DFT results

With HSEsol, we obtain for Hf on the Ta site (HfTa) in monoclinic TaNbO₅ in Pm (1/4 substitution) a theoretical largest energy gap near the Fermi level of 2.862 eV and a theoretical highest occupied to lowest unoccupied eigenvalue gap of 0.000 eV. Calculations on SnSi3O8 in Immm with PBE0@PBE yield a theoretical largest energy gap near the Fermi level of 6.439 eV and a theoretical highest occupied to lowest unoccupied eigenvalue gap of 6.439 eV. Calculations on orthorhombic KLaTi₂O₆ in Amm2 with PBE0 yield a theoretical largest energy gap near the Fermi level of 4.084 eV and a theoretical highest occupied to lowest unoccupied eigenvalue gap of 4.084 eV. Calculations on tetragonal HfZrTiGeO₈ in I4̄ with PBE yield a theoretical largest energy gap near the Fermi level of 3.175 eV and a theoretical highest occupied to lowest unoccupied eigenvalue gap of 3.175 eV. Calculations on a neutral Te vacancy (VTe) (site 4 of 4) in monoclinic SnGe₄STe₄ in Cm (supercell of 30 atoms) with RPBE yield a theoretical largest energy gap near the Fermi level of 0.207 eV and a theoretical highest occupied to lowest unoccupied eigenvalue gap of 0.000 eV. With BLYP, we obtain for a neutral Sc vacancy (VSc) (site 2 of 2) in monoclinic YSc₄N₅ in C2/m (supercell of 30 atoms) (remark: doubtful: the moment doesn't fit the electron count, so bands are partly filled on this k-mesh) a theoretical largest energy gap near the Fermi level of 0.533 eV and a theoretical highest occupied to lowest unoccupied eigenvalue gap of 0.000 eV. Calculations on trigonal Zn₂Cd₂Se₃Te in P3m1 with HSE06 yield a theoretical largest energy gap near the Fermi level of 1.555 eV and a theoretical highest occupied to lowest unoccupied eigenvalue gap of 1.555 eV. Calculations on Pb substituting for Li (site 1 of 2) in NaAg3Li4S4 in P-43m (12.5% Pb) with HSE06 yield a theoretical largest energy gap near the Fermi level of 1.579 eV and a theoretical highest occupied to lowest unoccupied eigenvalue gap of 0.000 eV.